{"compound": "(101) surface of α-cristobalite SiO2 with a single-silanol density of 4.9 nm⁻²", "system": "surface O atom (bonded to Si, and to Si of the adsorbate; 0.4 Å below the adsorbate-free surface's top heavy atom) beside the adsorbed product of the step O-H* + Si(nPr)(OMe)3 → O-Si(nPr)(OMe)2* + MeOH, coverage 0.61 per nm²", "method": "r²SCAN on r²SCAN+rVV10 geometries", "remark": "the product may have lower forms", "Bader charge of O (ground state) [e]": -1.63, "Bader charge of O (with the core hole, counting its charge) [e]": -0.91}
{"compound": "pristine (0001) facet of α-phase Al2O3", "system": "surface O atom (bonded to 3 Al, and to Hf of the adsorbate; level with the adsorbate-free surface's top heavy atom; one of 3 alike) beside intact adsorbed Hf(NEtMe)4, coverage 0.73 per nm²", "method": "r²SCAN on r²SCAN+rVV10 geometries", "Bader charge of O (ground state) [e]": -1.62, "Bader charge of O (with the core hole, counting its charge) [e]": -0.94, "range of the initial-state O 1s shifts over the like atoms (highest less lowest) [eV]": 0.08}
{"compound": "bare a-InGaZnO4", "system": "surface O atom (bonded to 2 Ga, and to Cl of the adsorbate; 0.3 Å below the adsorbate-free surface's top heavy atom) beside intact adsorbed Cl2, coverage 0.86 per nm²", "method": "r²SCAN on r²SCAN+rVV10 geometries", "remark": "one small patch, and a learned potential made the glass; partly dissociated, with a bond stretched by over 18%; at best metastable, as a reacted form is lower", "Bader charge of O (ground state) [e]": -0.94, "Bader charge of O (with the core hole, counting its charge) [e]": -0.66}
{"compound": "hydroxyl-covered monoclinic HfO2(-111) with OH densities of 2.3 nm⁻² (terminal) and 2.3 nm⁻² (bridging)", "system": "surface O atom (bonded to Hf, and to Si of the adsorbate; 0.1 Å above the adsorbate-free surface's top heavy atom) beside reacted Si(nPr)Cl3 (split into C3H7Cl2Si (on Hf and O) and Cl (on Hf)), coverage 0.76 per nm²", "method": "r²SCAN on r²SCAN+rVV10 geometries", "remark": "other products may be lower", "Bader charge of O (ground state) [e]": -1.49, "Bader charge of O (with the core hole, counting its charge) [e]": -0.86}
{"compound": "monoclinic zirconium(IV) oxide", "system": "substitutional Pt impurity at the Zr site (Pt_Zr), charge 0, atom: O with 3 Zr at 2.07 to 2.13 Å, 2.9 Å from the defect", "method": "DFT-r2SCAN", "Bader charge of O (ground state) [e]": -1.29, "change in the Bader charge of O (from the perfect crystal) [e]": 0.07}
{"compound": "c-diindium trioxide", "system": "substitutional Ir impurity at the In site (Ir_In), charge 0, on the In site with 6 O at 2.18 Å, atom: O with 1 Ir at 2.09 Å and 3 In at 2.16 to 2.22 Å, 2.1 Å from the defect", "method": "DFT-r2SCAN", "Bader charge of O (ground state) [e]": -1.18, "change in the Bader charge of O (from the perfect crystal) [e]": 0.11}
{"compound": "bare AlN(10-10)", "system": "O atom (bonded to Mo) of intact adsorbed MoO2Cl2, coverage 1.08 per nm²", "method": "r²SCAN on r²SCAN+rVV10 geometries", "remark": "partly dissociated, with a bond stretched by over 18%; at best metastable, as a reacted form is lower; less sure, as electrons probably drifted into a level that the hole pulls down", "Bader charge of O (with the core hole, counting its charge) [e]": -0.49, "adsorbate's gain of Bader electrons with the core hole (which overstates the charge transfer)": 0.42}
{"compound": "TiN(001)/monoclinic HfO2(010)/TiN(001) capacitor with excess oxygen (3.7 atoms/nm²)", "system": "O atom (bonded to 1 Ti at 1.70 Å and 1 Mg at 1.96 Å with an angle of 127°; bonded to the added Mg; 2.0 Å into the monoclinic HfO2(010) from the electrode's outer plane) at Mg on Hf's site (3.2 Å into the monoclinic HfO2(010) from the electrode's outer plane) in a stack", "method": "DFT-r2SCAN", "remark": "one small model of the interface", "Bader charge of O (ground state) [e]": -1.16, "gain of electrons on the atom with a core hole (in the bands within about 1 eV of the Fermi level)": 0.00}
{"compound": "an extra O atom in amorphous Ti37Al27C36", "system": "in one cell, at the most stable site, with nearby atoms Ti 1.96, Ti 1.98, Ti 2.01, Ti 2.04 Å away", "method": "DFT-r2SCAN", "remark": "a most stable site has a host atom moved to another place, and a lower one may have been missed; a learned potential made the glass", "Bader charge of O [e]": -1.32, "rough partial volume of O [Å³]": 4.2, "largest displacement of a host atom (one of C) [Å]": 2.08}
{"compound": "bare Ge(100), with buckled dimers (p(2×2))", "system": "O atom (bonded to Mo, and to Ge of the surface) of intact adsorbed MoO2Cl2, coverage 0.78 per nm²", "method": "r²SCAN on r²SCAN+rVV10 geometries", "Bader charge of O (ground state) [e]": -1.00}
{"compound": "Ru (elemental ruthenium)", "space_group": "P6_3/mmc", "system": "O interstitial migration, at the highest saddle for diffusion along [001], O next to 3 Ru", "method": "DFT-r2SCAN", "Bader charge of O [e]": -0.93, "Bader volume of O [Å³]": 7.1}
{"compound": "dimer-reconstructed Si0.5Ge0.5(100) bearing OH on Si and H on Ge in all dimers, in an alternating left-right pattern along the row", "system": "O atom (in O2; bonded to O, and to Si of the surface; one of 2 alike) of reacted O2 (inserted into a surface Si-Si bond), coverage 0.82 per nm²", "method": "r²SCAN on r²SCAN+rVV10 geometries", "remark": "one random arrangement of the alloy; other products may be lower", "Bader charge of O (ground state) [e]": -0.85, "range of the initial-state O 1s shifts over the like atoms (highest less lowest) [eV]": 0.21}
{"compound": "β-Ga2O3", "space_group": "C2/m", "system": "N on O's site next to interstitial H, charge 0, on the O site with 3 Ga at 1.84 to 1.94 Å, atom: O with 3 Ga at 1.86 to 1.98 Å, 1.7 Å from the defect", "method": "DFT-r2SCAN", "Bader charge of O (ground state) [e]": -1.30, "change in the Bader charge of O (from the perfect crystal) [e]": 0.00}
{"compound": "Si2N2O (disilicon dinitride oxide)", "space_group": "Cmc2_1", "system": "O-on-N antisite defect (O_N), charge -1", "method": "DFT-r2SCAN", "remark": "the vacancy's electrons may be shared out unevenly", "Bader charge of O (one atom 0.6 Å from the defect's centre) [e]": -1.65, "Bader charge of Si (one atom 1.4 Å from the defect's centre) [e]": 2.77, "Bader charge of Si (one atom 1.8 Å from the defect's centre) [e]": 3.15, "Bader charge of Si (one atom 2.2 Å from the defect's centre) [e]": 2.02, "Bader charge of O (one atom 2.5 Å from the defect's centre) [e]": -1.61, "Bader charge of N (one atom 2.6 Å from the defect's centre) [e]": -2.29}
{"compound": "pristine CoSi2(111) terminated by a complete Si–Co–Si triple layer", "system": "O atom (bonded to 3 Si of the surface) of reacted O3 (split into 2 × O (on Si) and O (on Co and Si)), coverage 0.91 per nm²", "method": "r²SCAN on r²SCAN+rVV10 geometries", "remark": "other products may be lower", "Bader charge of O (ground state) [e]": -1.72, "Bader charge of O (with the core hole, counting its charge) [e]": -1.07, "adsorbate's gain of Bader electrons with the core hole (which overstates the charge transfer)": 0.37}
{"compound": "4H-SiC(0001), with one H on each top Si atom", "system": "O atom (in HO2; bonded to H and O) of reacted O3 (split into OH (with H from the slab, on Si) and HO2 (with H from the slab, on Si)), coverage 1.02 per nm²", "method": "r²SCAN on r²SCAN+rVV10 geometries", "remark": "other products may be lower", "Bader charge of O (ground state) [e]": -0.62}
{"compound": "bare (100)-oriented silicon surface with asymmetric dimers in a primitive (2×2) pattern", "system": "O atom (in C5O5W; bonded to C; O-C 1.14 Å) of reacted W(CO)6 (split into C5O5W (on Si) and CO (on Si)), coverage 0.85 per nm²", "method": "r²SCAN on r²SCAN+rVV10 geometries", "remark": "other products may be lower; less sure, as electrons probably drifted into a level that the hole pulls down", "Bader charge of O (with the core hole, counting its charge) [e]": -0.69, "adsorbate's gain of Bader electrons with the core hole (which overstates the charge transfer)": 0.41}
{"compound": "bare wurtzite ZnO(10-10)", "system": "surface O atom (bonded to Mo of the adsorbate; 2.7 Å above the adsorbate-free surface's top heavy atom) beside the adsorbed product of the step MoO2Cl* → MoO2* + Cl* (earlier: MoO2Cl2 dissociates at its bond to Cl), coverage 0.75 per nm²", "method": "r²SCAN on r²SCAN+rVV10 geometries", "remark": "the product may have lower forms", "Bader charge of O (ground state) [e]": -0.80, "Bader charge of O (with the core hole, counting its charge) [e]": -0.51}
{"compound": "bare (100) face of MgO", "system": "O atom (bonded to O and 2 Mg of the surface) of adsorbed atomic O, coverage 0.71 per nm²", "method": "r²SCAN on r²SCAN+rVV10 geometries", "Bader charge of O (ground state) [e]": -0.76}
{"compound": "fully oxygen-covered TiN(111), with the O adatoms extending the N sublattice and a third of them carrying H", "system": "O atom (in OH; bonded to H, and to Ti of the surface; one of 2 alike) of reacted H2O2 (split into 2 × OH (on Ti)), coverage 1.08 per nm²", "method": "r²SCAN on r²SCAN+rVV10 geometries", "remark": "an idealized termination; other products may be lower", "Bader charge of O (ground state) [e]": -1.24, "Bader charge of O (with the core hole, counting its charge) [e]": -0.81, "adsorbate's gain of Bader electrons with the core hole (which overstates the charge transfer)": 0.54, "range of the initial-state O 1s shifts over the like atoms (highest less lowest) [eV]": 0.28}